Relaxed structures from a DFT study of these cases:
- C on O's site with added H near the interface of amorphous SiO2 on amorphous InGaZnO4
- C on O's site near the interface of amorphous SiO2 on amorphous InGaZnO4

They can include metastable forms and reference structures, such as a clean host or a free molecule. Learned potentials proposed many of the starting structures, and made any amorphous part.

A periodic cell (CGa20In20O149Si35Zn20, charge +3, net moment 1 μB), relaxed in r2SCAN:
245
Lattice="11 0 0 0 11 0 0 0 26.3236" pbc="T T T"
O 6.9 4.583 0.048
O 7.423 9.943 0.007
Si 9.058 10.026 0.078
O 6.762 1.885 0.404
O 1.69 7.517 0.353
O 9.573 0.434 0.507
O 4.678 3.662 0.5
Zn 8.837 2.143 0.621
Ga 6.229 0.182 0.747
In 5.159 5.714 0.709
Zn 0.336 5.755 0.693
O 2.267 10.548 0.746
O 2.181 2.702 0.777
O 9.445 6.165 0.968
O 6.311 7.44 1.277
O 9.323 8.966 1.446
Ga 1.751 8.938 1.504
In 2.051 1.19 2.191
O 8.955 3.204 2.241
Zn 2.779 4.046 2.178
O 0.208 9.819 2.201
In 8.052 6.729 2.323
O 0.869 4.775 2.363
C 10.162 9.119 2.421
O 6.158 10.688 2.501
O 4.218 5.369 2.607
Zn 5.84 8.756 2.744
Ga 10.612 3.44 2.936
O 0.292 1.719 3.146
O 2.273 8.359 3.128
O 5.898 2.682 3.176
O 3.38 10.899 3.203
Zn 7.774 2.394 3.521
O 2.97 2.624 3.541
Ga 5.468 4.389 3.695
Zn 3.589 6.943 3.748
O 7.728 8.381 3.71
O 7.029 5.47 3.781
In 5.037 0.965 4.003
Zn 7.521 10.229 4.188
O 5.091 7.952 4.328
Ga 2.404 9.832 4.311
O 8.552 0.804 4.363
Zn 0.691 5.587 4.365
In 9.902 7.992 4.46
O 10.329 4.197 4.642
In 10.623 0.602 4.802
O 2.453 5.998 4.958
Zn 6.761 7.264 5.186
Ga 2.609 2.135 5.296
O 6 10.638 5.293
O 1.774 0.423 5.35
O 4.827 4.525 5.416
O 10.773 9.622 5.417
In 8.382 4.799 5.452
O 7.287 3.035 5.568
O 8.627 6.831 5.757
O 2.857 8.918 5.788
O 4.32 1.781 5.893
O 0.214 6.878 5.94
Zn 4.957 9.16 6.099
O 1.89 3.508 6.343
Ga 3.255 4.911 6.354
O 10.181 1.724 6.48
Ga 1.93 7.423 6.475
In 8.027 1.266 6.558
Zn 10.895 3.517 6.649
Ga 5.672 3.439 6.736
O 8.351 10.284 7.045
O 6.253 7.886 7.052
O 9.444 4.705 7.316
O 3.107 6.362 7.449
Ga 10.053 6.533 7.448
Zn 10.222 9.595 7.372
In 2.091 10.363 7.38
O 6.648 4.864 7.594
Ga 4.519 0.924 7.724
O 6.165 1.756 7.661
O 4.258 10.101 7.714
O 4.044 3.825 7.88
Ga 7.608 8.837 7.915
O 1.455 8.469 8.018
O 2.716 1.258 8.068
O 9.284 8.035 8.188
O 0.308 10.817 8.426
O 8.501 2.181 8.548
Ga 2.372 3 8.457
Zn 5.673 6.596 8.468
Zn 10.346 1.475 8.607
Ga 7.945 4.019 8.675
O 0.434 6.007 8.659
O 0.505 3.168 8.769
In 2.261 6.966 9.393
Ga 6.715 1.52 9.547
O 4.312 7.676 9.532
O 6.929 9.31 9.561
O 4.95 0.764 9.748
Ga 10.759 4.646 9.696
O 6.582 3.36 9.941
Zn 4.784 4.1 9.883
O 8.933 4.967 9.928
In 4.789 9.633 9.888
Zn 0.831 9.724 10.114
O 3.071 3.034 10.226
O 6.284 6.202 10.41
O 3.488 5.552 10.565
O 2.782 10.168 10.766
O 10.255 10.588 10.828
O 7.595 0.784 10.956
O 1.313 8.039 11.018
In 8.35 9.768 11.038
In 3.095 1.166 11.088
Ga 7.92 5.913 11.234
O 0.525 5.037 11.323
Ga 4.754 6.766 11.337
O 9.739 2.635 11.444
Zn 2.336 4.289 11.542
O 8.937 7.386 11.669
In 7.718 2.705 11.94
Ga 10.559 1.047 11.96
O 1.258 1.75 12.034
O 4.775 8.588 12.019
O 5.649 2.576 12.356
In 0.11 6.978 12.358
O 7.558 4.722 12.593
Zn 10.561 3.934 12.661
In 2.687 8.997 12.762
O 7.577 9.55 12.939
O 3.561 1.158 13.132
O 4.542 5.804 13.069
O 9.874 0.118 13.448
O 2.169 6.944 13.356
O 2.43 4.249 13.47
Si 5.077 1.603 13.565
Zn 8.489 7.929 13.593
Ga 5.739 9.26 13.566
O 5.905 0.207 13.671
O 10.214 5.585 13.665
O 10.388 8.466 13.688
O 1.333 10.244 13.708
In 5.914 4.305 13.932
Si 3.092 5.706 13.901
Zn 7.867 0.244 13.981
In 1.899 2.151 14.089
O 8.188 2.175 14.073
O 10.823 2.741 14.157
Si 10.817 9.955 14.155
O 6.571 7.761 14.374
O 4.042 9.256 14.504
O 5.053 2.615 14.796
Si 9.448 2.634 15.028
Si 9.739 5.551 15.218
O 8.615 6.737 15.401
O 3.41 5.715 15.482
O 9.088 4.119 15.57
O 6.346 5.341 15.581
Si 6.956 6.791 15.633
O 10.394 10.098 15.725
O 2.004 2.099 16.071
Si 4.015 9.742 16.08
O 0.011 5.816 16.156
O 5.381 10.595 16.239
O 9.716 1.622 16.254
O 7.896 10.832 16.368
O 2.722 10.605 16.475
Si 9.506 0.07 16.661
Si 3.57 5.174 17.018
O 6.604 7.502 17.032
O 4.365 3.792 17.066
O 4.155 8.517 17.108
Si 6.504 0.221 17.192
Si 2.431 1.051 17.197
O 6.294 1.817 17.309
O 2.067 5.01 17.619
Si 0.557 5.583 17.651
Si 4.966 2.566 17.901
Si 5.217 7.569 17.877
O 3.784 1.461 18.013
O 4.43 6.17 17.969
O 9.87 10.801 18.197
O 1.26 0.9 18.31
O 0.555 7.045 18.355
O 10.565 4.583 18.467
O 6.488 10.576 18.676
Si 10.876 0.711 19.102
O 10.046 2.091 19.321
O 5.707 8.143 19.323
O 5.448 3.113 19.361
O 2.604 8.229 19.617
Si 10.339 3.613 19.738
Si 1.211 7.408 19.77
Si 5.901 9.67 19.876
O 3.173 3.88 20.354
O 4.397 10.06 20.374
O 1.534 6.029 20.545
O 0.159 10.994 20.522
O 0.677 3.531 20.625
Si 4.761 3.852 20.6
O 0.216 8.341 20.647
O 9.17 4.2 20.735
O 5.196 5.41 20.778
Si 3.352 8.937 20.875
Si 1.857 4.524 20.998
O 6.83 9.837 21.192
Si 0.605 9.726 21.408
O 4.067 7.742 21.741
O 2.198 9.685 21.741
O 5.091 3.068 21.982
Si 5.02 6.463 21.982
Si 8.889 3.98 22.304
O 6.525 6.949 22.306
O 7.674 2.961 22.53
O 2.01 4.584 22.607
Si 6.764 10.351 22.74
O 10.852 9.785 22.84
O 6.128 0.835 22.87
O 8.946 7.961 22.926
Si 6.204 2.434 22.951
O 10.239 3.512 23.061
O 8.495 5.369 23.151
Si 7.812 6.868 23.222
O 4.417 5.629 23.279
O 8.316 10.497 23.257
Si 9.459 9.392 23.504
O 5.964 9.327 23.681
Si 2.939 5.148 23.762
O 2.273 6.523 24.373
O 5.891 2.925 24.479
Si 10.62 3.51 24.63
O 7.439 6.937 24.828
O 0.809 2.453 24.891
O 2.975 3.941 24.868
O 2.819 9.234 24.952
O 9.695 9.268 25.136
O 3.062 1.122 25.154
O 10.924 5.014 25.245
O 9.205 3.204 25.402
Si 2.755 7.653 25.39
Si 2.317 2.573 25.47
In 6.077 8.47 25.497
In 8.684 5.311 25.564
Si 3.255 10.616 25.736
O 4.277 7.282 25.903
Si 6.025 3.203 26.056
O 4.797 10.367 26.215

A periodic cell (CGa20In20O149Si35Zn20, charge +2), relaxed in r2SCAN:
245
Lattice="11 0 0 0 11 0 0 0 26.3236" pbc="T T T"
Si 9.053 10.17 0.122
O 9.625 0.628 0.346
O 2.04 7.297 0.269
O 6.666 2.025 0.413
O 4.642 3.855 0.429
Zn 8.765 2.224 0.61
Ga 6.153 0.29 0.682
O 2.3 2.639 0.749
Zn 0.84 5.705 0.682
In 5.298 5.94 0.746
O 2.089 10.47 0.702
O 6.197 7.814 1.243
Ga 1.982 8.753 1.403
O 9.248 9.262 1.434
In 8.29 7.5 1.865
Zn 3.539 3.684 2.011
In 1.908 1.203 2.173
O 8.868 3.314 2.226
O 0.486 7.91 2.247
O 0.66 4.9 2.382
O 6.114 10.753 2.45
O 4.446 5.432 2.63
Zn 5.251 8.95 2.614
O 3.205 8.524 2.74
Ga 10.535 3.506 2.924
O 3.448 0.118 3.145
O 0.176 1.768 3.101
O 5.854 2.782 3.14
C 0.126 8.682 3.174
O 0.747 9.839 3.23
Zn 7.771 2.437 3.523
O 2.836 2.72 3.487
Ga 5.626 4.491 3.812
Zn 3.78 6.915 3.836
O 8.009 8.377 3.779
Zn 7.546 10.232 3.819
In 5.128 1.037 4.037
O 7.092 5.544 4.03
Ga 2.54 9.891 4.113
O 8.566 0.798 4.275
Zn 0.786 5.502 4.338
O 5.207 8.099 4.409
O 10.314 4.235 4.666
In 10.633 0.609 4.788
O 2.488 6.074 4.927
In 9.838 8.163 4.901
Zn 6.851 7.268 5.089
Ga 2.614 2.191 5.237
O 1.776 0.507 5.286
O 6.233 10.743 5.272
O 4.782 4.507 5.449
O 7.253 2.995 5.542
In 8.373 4.788 5.543
O 2.678 8.949 5.614
O 4.311 1.797 5.861
O 10.561 9.819 5.854
O 0.226 6.843 5.961
O 8.65 6.832 5.966
Zn 5.118 9.237 6.079
O 1.877 3.546 6.298
In 7.922 1.132 6.438
Ga 3.225 4.929 6.362
O 10.105 1.736 6.457
Ga 1.917 7.468 6.461
Zn 10.884 3.505 6.605
Ga 5.639 3.412 6.745
O 6.276 7.864 7.062
In 1.973 10.408 7.228
O 9.462 4.679 7.379
O 3.078 6.388 7.431
Ga 10.031 6.54 7.494
O 6.119 1.74 7.633
O 6.647 4.82 7.597
O 4.21 10.07 7.588
O 8.198 10.417 7.556
Ga 4.489 0.882 7.724
Zn 10.082 9.745 7.753
O 4.012 3.84 7.903
O 2.705 1.25 8.033
O 1.499 8.519 8.023
Ga 7.561 8.758 8.04
O 9.271 8.03 8.318
Zn 5.665 6.556 8.448
Zn 10.301 1.529 8.545
O 8.457 2.158 8.521
Ga 2.377 2.981 8.473
O 0.373 10.923 8.553
Ga 7.931 3.97 8.688
O 0.413 6.044 8.701
O 0.519 3.183 8.751
In 2.256 6.966 9.38
Ga 6.768 1.439 9.465
O 4.309 7.621 9.524
O 4.961 0.682 9.698
Ga 10.746 4.641 9.673
O 6.849 9.057 9.717
O 6.572 3.273 9.944
Zn 4.795 4.067 9.905
In 4.76 9.577 9.871
O 8.917 4.912 9.952
Zn 0.885 9.71 10.125
O 3.08 2.986 10.247
O 6.234 6.067 10.415
O 3.444 5.52 10.565
O 2.808 10.119 10.798
O 7.575 0.682 10.917
O 10.246 10.422 10.891
O 1.321 8.002 11.037
In 3.097 1.12 11.089
In 8.323 9.664 11.063
Ga 7.884 5.839 11.247
O 0.494 4.974 11.324
Ga 4.729 6.707 11.336
O 9.7 2.531 11.437
Zn 2.313 4.252 11.54
O 8.9 7.308 11.693
Ga 10.532 0.946 11.934
In 7.672 2.608 11.907
O 1.231 1.658 12.014
O 4.75 8.508 12.037
In 0.096 6.921 12.347
O 5.612 2.51 12.351
Zn 10.497 3.865 12.626
O 7.551 4.627 12.597
In 2.675 8.932 12.774
O 7.574 9.486 12.986
O 3.535 1.105 13.143
O 4.53 5.727 13.069
O 2.154 6.878 13.355
O 9.87 0.068 13.47
O 2.418 4.187 13.472
O 5.884 0.141 13.641
Si 5.055 1.537 13.565
Zn 8.481 7.856 13.612
Ga 5.727 9.188 13.565
O 10.198 5.521 13.655
O 10.381 8.402 13.69
O 1.326 10.179 13.731
In 5.908 4.233 13.932
Si 3.079 5.644 13.898
Zn 7.851 0.186 13.992
In 1.858 2.089 14.067
O 8.166 2.113 14.073
O 10.802 2.7 14.14
Si 10.805 9.892 14.16
O 6.539 7.674 14.37
O 4.035 9.2 14.516
O 5.064 2.54 14.803
Si 9.433 2.574 15.016
Si 9.73 5.488 15.208
O 8.598 6.669 15.393
O 3.392 5.694 15.48
O 9.079 4.057 15.571
O 6.336 5.265 15.589
Si 6.939 6.718 15.63
O 10.375 10.024 15.732
O 2.016 2.066 16.049
O 10.998 5.776 16.144
Si 4.02 9.709 16.081
O 9.724 1.563 16.239
O 5.378 10.577 16.213
O 7.89 10.796 16.376
O 2.732 10.576 16.481
Si 9.505 0.017 16.661
O 4.336 3.768 17.034
Si 3.556 5.158 17.014
O 6.607 7.443 17.027
O 4.174 8.5 17.125
Si 6.492 0.204 17.178
Si 2.443 1.03 17.184
O 6.293 1.801 17.29
O 2.056 5.014 17.625
Si 0.536 5.563 17.645
Si 4.969 2.563 17.876
Si 5.23 7.535 17.882
O 3.79 1.454 18.01
O 4.432 6.14 17.967
O 9.881 10.755 18.196
O 1.264 0.877 18.285
O 0.507 7.027 18.347
O 10.562 4.544 18.452
O 6.446 10.561 18.657
Si 10.889 0.68 19.087
O 10.047 2.052 19.294
O 5.48 3.16 19.305
O 5.731 8.116 19.319
O 2.571 8.145 19.631
Si 10.389 3.56 19.725
Si 1.141 7.387 19.776
Si 5.878 9.652 19.864
O 3.272 4.106 20.28
O 4.36 9.996 20.347
O 0.794 3.435 20.508
Si 4.852 3.951 20.547
O 0.202 10.992 20.51
O 1.379 6.002 20.573
O 0.169 8.357 20.633
O 9.277 4.148 20.761
O 5.423 5.462 20.77
Si 1.875 4.521 20.94
Si 3.335 8.864 20.875
O 6.81 9.87 21.162
Si 0.598 9.72 21.414
O 4.07 7.678 21.732
O 2.19 9.616 21.747
O 5.116 3.118 21.91
Si 5.093 6.453 22.007
Si 8.919 4.062 22.33
O 2.012 4.484 22.545
O 6.487 7.049 22.528
O 7.699 3.04 22.561
Si 6.764 10.439 22.694
O 6.138 0.927 22.784
O 10.853 9.839 22.838
Si 6.215 2.516 22.915
O 8.931 8.062 22.943
O 8.521 5.479 23.002
O 10.237 3.646 23.185
O 4.44 5.498 23.184
O 8.316 10.59 23.183
Si 7.876 6.91 23.309
Si 9.447 9.491 23.519
Si 2.964 5.058 23.675
O 5.902 9.488 23.65
O 2.342 6.484 24.214
O 5.834 2.983 24.442
Si 10.529 3.738 24.765
O 2.933 3.869 24.8
O 7.586 7.017 24.931
O 2.825 9.189 24.917
O 2.828 1.058 25.044
O 0.652 2.617 25.074
O 9.659 9.407 25.131
Si 2.929 7.581 25.217
Si 2.22 2.547 25.439
O 10.922 5.229 25.409
In 6.175 8.604 25.418
O 9.126 3.54 25.573
O 4.479 7.247 25.604
Si 3.127 10.604 25.711
Si 5.993 3.336 25.999
In 8.754 5.582 26.212
O 7.388 10.21 26.173
O 4.661 10.484 26.248
O 6.838 4.713 26.308

A periodic cell (CGa20In20O149Si35Zn20, charge +2), relaxed in r2SCAN:
245
Lattice="11 0 0 0 11 0 0 0 26.3236" pbc="T T T"
O 7.428 9.983 0.031
Si 9.081 10.112 0.034
O 4.631 10.328 0.024
O 1.486 7.403 0.151
O 6.635 1.916 0.384
O 9.544 0.531 0.514
O 4.61 3.795 0.533
Zn 8.74 2.201 0.642
Zn 0.427 5.625 0.6
O 1.868 10.431 0.574
Ga 6.147 0.192 0.722
O 2.215 2.505 0.709
In 5.335 5.807 0.873
O 9.542 6.095 0.901
Ga 0.641 8.896 0.852
O 9.784 9.003 1.062
O 6.49 7.569 1.245
Zn 2.999 3.893 2.015
In 8.58 7.397 2.085
In 1.993 1.026 2.162
O 9.014 3.244 2.239
O 0.998 4.7 2.275
O 6.198 10.773 2.489
O 4.314 5.383 2.673
Zn 5.884 8.827 2.729
C 1.312 8.856 2.666
Ga 10.69 3.46 2.916
O 2.33 8.268 3.106
O 0.34 1.743 3.196
O 5.962 2.785 3.188
O 3.499 10.89 3.166
O 0.962 9.957 3.297
O 3.038 2.536 3.468
Zn 7.83 2.502 3.542
O 7.782 8.55 3.644
Ga 5.583 4.474 3.798
O 7.046 5.599 3.928
Zn 3.731 6.869 3.869
In 5.063 1.071 3.975
Zn 7.564 10.367 4.114
Zn 0.711 5.719 4.196
O 5.107 8.07 4.318
O 8.578 0.923 4.397
Ga 2.512 10.063 4.435
O 10.391 4.296 4.6
In 10.023 7.918 4.56
In 10.644 0.603 4.824
O 2.423 6.073 4.964
Zn 6.827 7.311 5.101
Ga 2.632 2.224 5.252
O 6.062 10.754 5.283
In 8.448 4.902 5.419
O 1.799 0.535 5.464
O 4.782 4.564 5.459
O 7.299 3.153 5.61
O 10.493 9.681 5.565
O 2.82 8.982 5.82
O 4.316 1.825 5.899
O 8.641 6.926 5.867
O 0.24 6.91 6.104
Zn 5.027 9.249 6.082
O 1.894 3.553 6.32
Ga 3.203 4.964 6.368
In 8.012 1.339 6.537
O 10.189 1.804 6.467
Zn 10.907 3.605 6.589
Ga 1.916 7.508 6.557
Ga 5.675 3.531 6.777
O 6.252 7.929 7.018
O 9.449 4.76 7.337
In 2.097 10.442 7.448
O 8.242 10.465 7.364
O 3.08 6.404 7.473
Ga 10.02 6.612 7.527
Zn 10.106 9.726 7.484
Ga 4.544 0.976 7.716
O 6.161 1.85 7.668
O 6.615 4.932 7.686
O 4.287 10.153 7.689
O 4.024 3.89 7.917
Ga 7.562 8.86 7.949
O 2.763 1.296 8.184
O 1.528 8.557 8.152
O 9.251 8.111 8.294
Zn 10.361 1.573 8.546
O 8.511 2.24 8.543
Ga 2.401 3.047 8.502
Zn 5.683 6.626 8.465
O 0.305 10.903 8.458
Ga 7.958 4.06 8.681
O 0.543 3.24 8.766
O 0.402 6.109 8.765
In 2.286 6.97 9.441
Ga 6.775 1.516 9.521
O 4.339 7.667 9.537
O 6.878 9.173 9.636
O 5.009 0.757 9.746
Ga 10.772 4.682 9.713
Zn 4.83 4.125 9.909
In 4.789 9.635 9.872
O 6.616 3.35 9.972
O 8.945 4.965 9.965
Zn 0.856 9.67 10.074
O 3.115 3.055 10.272
O 6.279 6.157 10.455
O 3.49 5.567 10.6
O 2.804 10.155 10.739
O 7.646 0.742 10.928
O 10.28 10.454 10.87
In 3.117 1.153 11.039
In 8.357 9.689 11.008
O 1.354 8.03 11.09
Ga 7.92 5.892 11.268
O 9.753 2.584 11.435
O 0.538 5.01 11.355
Ga 4.767 6.762 11.363
Zn 2.358 4.292 11.567
O 8.945 7.36 11.692
Ga 10.558 0.975 11.909
In 7.729 2.685 11.912
O 1.257 1.684 11.998
O 4.759 8.564 12.041
O 5.673 2.544 12.366
In 0.12 6.947 12.381
O 7.574 4.687 12.619
Zn 10.565 3.885 12.652
In 2.678 8.971 12.758
O 7.573 9.515 12.922
O 3.574 1.127 13.095
O 4.547 5.772 13.094
O 9.89 0.097 13.447
O 2.167 6.909 13.395
O 2.438 4.213 13.489
Si 5.08 1.568 13.559
Zn 8.496 7.916 13.606
Ga 5.737 9.231 13.569
O 5.905 0.169 13.673
O 10.193 5.543 13.654
O 10.397 8.436 13.709
O 1.344 10.224 13.734
Zn 7.877 0.223 13.888
In 5.918 4.26 13.932
Si 3.094 5.672 13.92
In 1.889 2.087 14.035
O 8.189 2.139 14.055
O 10.828 2.715 14.164
Si 10.822 9.932 14.159
O 6.581 7.74 14.387
O 4.037 9.221 14.512
O 5.054 2.57 14.799
Si 9.444 2.593 15.015
Si 9.726 5.502 15.205
O 8.615 6.696 15.414
O 3.406 5.69 15.503
O 9.069 4.074 15.564
O 6.341 5.308 15.58
Si 6.956 6.754 15.635
O 10.384 10.067 15.726
O 2.07 2.075 16.009
O 0.014 5.748 16.128
Si 4.007 9.704 16.082
O 9.698 1.584 16.246
O 5.364 10.568 16.244
O 7.884 10.78 16.4
O 2.71 10.561 16.485
Si 9.49 0.033 16.658
Si 3.561 5.135 17.027
O 6.599 7.457 17.039
O 4.365 3.759 17.067
O 4.152 8.48 17.113
Si 6.492 0.185 17.196
Si 2.44 1.035 17.154
O 6.296 1.784 17.314
O 2.056 4.965 17.624
Si 0.545 5.535 17.627
Si 4.963 2.529 17.895
Si 5.21 7.525 17.877
O 3.78 1.425 18.002
O 4.421 6.129 17.982
O 1.232 0.954 18.227
O 9.876 10.774 18.192
O 0.535 7.008 18.306
O 10.545 4.556 18.457
O 6.445 10.546 18.683
Si 10.88 0.723 19.053
O 10.011 2.073 19.299
O 5.697 8.097 19.324
O 5.428 3.07 19.362
O 2.588 8.115 19.613
Si 10.317 3.588 19.73
Si 1.149 7.375 19.737
Si 5.846 9.632 19.866
O 3.157 3.992 20.256
O 4.328 9.985 20.338
O 0.255 0.028 20.456
O 0.163 8.376 20.541
O 0.669 3.484 20.598
Si 4.729 3.85 20.569
O 1.369 6.009 20.571
O 9.141 4.176 20.716
O 5.275 5.369 20.774
Si 3.328 8.834 20.867
Si 1.82 4.519 20.966
O 6.73 9.817 21.203
Si 0.607 9.729 21.327
O 4.056 7.654 21.743
O 2.176 9.585 21.726
O 4.949 3.036 21.958
Si 5.043 6.398 21.993
Si 8.826 3.986 22.285
O 6.512 6.955 22.348
O 7.528 3.07 22.517
O 2.036 4.525 22.562
O 10.813 9.847 22.718
Si 6.7 10.391 22.727
O 6.048 0.867 22.852
Si 6.085 2.467 22.946
O 8.902 8.042 22.887
O 10.148 3.413 23.022
O 8.54 5.412 23.116
O 8.275 10.607 23.105
Si 7.83 6.901 23.226
O 4.466 5.502 23.256
Si 9.411 9.509 23.381
Si 2.994 4.989 23.742
O 5.975 9.382 23.744
O 2.387 6.353 24.395
O 5.751 2.94 24.474
Si 10.553 3.415 24.589
O 2.966 3.719 24.772
O 7.487 6.963 24.835
O 0.719 2.333 24.858
O 2.813 9.089 24.92
O 9.691 9.517 24.98
O 2.967 0.944 25.05
O 10.92 4.905 25.17
Si 2.248 2.392 25.396
O 9.122 3.171 25.359
Si 2.757 7.525 25.414
In 6.071 8.473 25.536
In 8.682 5.28 25.554
Si 3.095 10.478 25.753
Si 5.913 3.247 26.047
O 4.267 7.243 26.026
O 6.861 4.582 26.316

A periodic cell (CGa20In20O149Si35Zn20, charge +1, net moment 1 μB), relaxed in r2SCAN:
245
Lattice="11 0 0 0 11 0 0 0 26.3236" pbc="T T T"
O 6.734 4.791 0.113
O 9.541 0.774 0.252
O 1.609 7.714 0.272
O 6.612 2.093 0.385
O 4.52 3.92 0.545
Ga 6.146 0.348 0.63
Zn 8.693 2.373 0.611
O 1.907 10.472 0.574
O 2.293 2.416 0.741
Zn 0.737 5.937 0.737
In 5.19 5.995 0.934
O 9.781 9.304 1.091
O 6.172 7.892 1.301
Ga 0.694 9.099 1.331
In 8.459 7.624 1.733
Zn 3.025 3.804 1.995
In 1.972 0.918 2.179
O 9.044 3.346 2.249
O 1.11 4.633 2.157
O 0.015 7.367 2.151
O 6.199 10.87 2.398
Zn 5.181 9.158 2.598
O 4.286 5.378 2.739
Ga 10.75 3.552 2.876
O 0.787 10.202 2.954
O 3.607 10.45 3.112
O 6.003 2.74 3.185
O 1.963 7.886 3.171
O 0.475 1.931 3.278
C 0.709 7.327 3.313
O 3.198 2.279 3.404
Zn 7.879 2.457 3.511
O 8.255 8.477 3.616
Ga 5.584 4.422 3.771
Zn 7.549 10.253 3.822
In 5.028 1.001 3.918
Zn 3.67 6.88 3.907
O 7.036 5.53 3.97
Ga 2.218 9.695 4.1
O 8.632 0.791 4.234
O 5.151 8.066 4.226
Zn 0.767 5.665 4.479
In 10.701 0.534 4.635
O 10.391 4.322 4.602
In 10.076 8.027 4.783
Zn 6.9 7.32 4.882
O 2.542 5.963 5.14
Ga 2.632 2.077 5.192
O 6.188 10.702 5.161
O 1.845 0.388 5.271
O 4.811 4.38 5.449
In 8.415 4.857 5.453
O 7.386 3.02 5.577
O 2.743 8.866 5.652
O 10.734 9.721 5.698
O 8.673 6.891 5.809
O 4.323 1.695 5.869
Zn 5.068 9.226 5.945
O 0.315 6.837 6.223
O 1.913 3.427 6.257
In 8.023 1.131 6.386
O 10.203 1.673 6.367
Ga 3.289 4.795 6.432
Zn 10.906 3.472 6.49
Ga 2.068 7.385 6.585
Ga 5.749 3.354 6.708
O 6.248 7.828 6.909
In 2.052 10.339 7.205
O 9.495 4.68 7.322
O 8.257 10.301 7.314
O 3.3 6.293 7.542
O 6.195 1.675 7.588
O 6.639 4.8 7.607
Ga 10.118 6.49 7.612
Zn 10.107 9.661 7.567
O 4.291 10.029 7.573
Ga 4.534 0.853 7.657
O 4.053 3.719 7.918
Ga 7.561 8.685 7.888
O 2.75 1.146 8.114
O 1.671 8.469 8.144
Zn 5.453 6.525 8.226
O 9.274 7.988 8.29
Zn 10.383 1.467 8.427
O 0.376 10.814 8.438
O 8.534 2.12 8.458
Ga 2.422 2.885 8.506
Ga 7.991 3.948 8.622
O 0.569 3.111 8.747
O 0.477 5.972 8.827
Ga 6.826 1.393 9.42
In 2.322 6.891 9.474
O 4.375 7.586 9.56
O 6.897 9.074 9.573
O 5.028 0.659 9.679
Ga 10.807 4.521 9.732
In 4.803 9.555 9.784
O 6.653 3.221 9.906
Zn 4.881 4.058 9.893
O 8.975 4.855 9.923
Zn 0.951 9.632 10.028
O 3.147 2.954 10.268
O 6.269 5.98 10.435
O 3.511 5.479 10.61
O 2.863 10.074 10.774
O 10.317 10.357 10.827
O 7.669 0.641 10.864
In 8.387 9.585 10.935
In 3.185 1.068 11.061
O 1.367 7.975 11.079
Ga 7.929 5.793 11.21
Ga 4.813 6.68 11.345
O 9.773 2.506 11.399
O 0.558 4.904 11.37
Zn 2.388 4.199 11.567
O 8.951 7.262 11.654
Ga 10.588 0.892 11.847
In 7.729 2.593 11.831
O 1.291 1.584 11.984
O 4.787 8.467 12.052
O 5.68 2.476 12.328
In 0.14 6.874 12.355
Zn 10.518 3.828 12.64
O 7.635 4.587 12.586
In 2.708 8.898 12.755
O 7.591 9.438 12.85
O 3.603 1.088 13.129
O 4.589 5.704 13.102
O 9.924 0.035 13.4
O 2.195 6.837 13.364
O 2.484 4.146 13.492
Ga 5.759 9.177 13.543
O 5.942 0.111 13.628
Si 5.124 1.519 13.553
O 10.206 5.495 13.648
Zn 8.504 7.844 13.564
O 10.398 8.367 13.676
Zn 7.916 0.158 13.775
O 1.361 10.13 13.756
In 5.991 4.212 13.919
Si 3.13 5.612 13.911
In 1.89 2.036 14.019
O 8.21 2.069 14.002
O 10.84 2.67 14.142
Si 10.825 9.86 14.137
O 6.627 7.739 14.422
O 4.065 9.207 14.512
O 5.163 2.519 14.793
Si 9.447 2.535 14.975
Si 9.736 5.442 15.197
O 8.64 6.643 15.422
O 9.056 4.014 15.522
O 3.398 5.69 15.501
O 6.348 5.293 15.566
Si 6.986 6.728 15.654
O 10.329 10.002 15.691
O 2.101 2.058 15.99
O 0.023 5.66 16.126
Si 4.035 9.719 16.073
O 9.717 1.536 16.208
O 5.346 10.651 16.22
O 7.863 10.785 16.422
O 2.723 10.548 16.5
Si 9.474 10.996 16.635
O 4.358 3.77 17.046
Si 3.564 5.154 17.029
O 6.646 7.411 17.074
O 4.231 8.507 17.108
Si 6.477 0.226 17.197
Si 2.456 1.031 17.151
O 6.298 1.824 17.364
Si 0.54 5.519 17.639
O 2.068 4.992 17.651
Si 4.951 2.567 17.919
Si 5.251 7.531 17.896
O 3.778 1.449 18.016
O 4.432 6.147 17.98
O 1.234 0.957 18.208
O 9.889 10.761 18.165
O 0.477 7.013 18.271
O 10.557 4.549 18.492
O 6.406 10.562 18.669
Si 10.874 0.733 19.021
O 10.015 2.084 19.269
O 5.712 8.124 19.344
O 5.375 3.163 19.375
O 2.51 8.134 19.568
Si 1.072 7.396 19.709
Si 10.326 3.578 19.767
Si 5.795 9.676 19.865
O 4.253 10.002 20.262
O 0.221 0.058 20.434
O 3.149 4.1 20.369
O 1.274 6.032 20.549
O 0.091 8.409 20.503
O 0.682 3.474 20.634
Si 4.733 3.954 20.61
O 9.164 4.138 20.765
O 5.291 5.469 20.813
Si 3.251 8.866 20.816
Si 1.768 4.578 21.025
O 6.632 9.954 21.212
Si 0.543 9.754 21.303
O 3.956 7.7 21.708
O 2.112 9.617 21.683
O 5.012 3.148 21.982
Si 4.968 6.485 22.03
Si 8.824 4.117 22.347
O 6.365 7.122 22.476
O 7.601 3.102 22.618
O 1.908 4.66 22.625
O 10.756 9.887 22.688
Si 6.66 10.523 22.741
O 8.787 8.153 22.849
O 6.019 0.996 22.937
O 8.416 5.568 22.942
Si 6.115 2.595 23.012
O 8.248 10.726 23.06
O 10.159 3.752 23.199
O 4.338 5.592 23.263
Si 7.751 6.994 23.253
Si 9.344 9.588 23.353
Si 2.879 5.119 23.802
O 5.933 9.527 23.758
O 5.733 3.134 24.507
O 2.27 6.481 24.473
O 2.868 3.84 24.823
Si 10.449 3.824 24.79
O 2.839 9.244 24.814
O 2.736 1.049 24.932
O 7.463 7.077 24.873
O 9.619 9.563 24.942
O 0.564 2.698 25.114
Si 2.141 2.506 25.447
Si 2.728 7.72 25.4
O 8.993 3.621 25.509
O 10.798 5.303 25.47
In 6.024 8.604 25.526
Si 3.03 10.623 25.681
O 4.25 7.35 25.913
Si 5.858 3.432 26.087
In 8.629 5.666 26.115
O 7.437 10.138 26.316
Si 9.102 10.297 26.281
O 4.582 10.568 26.276
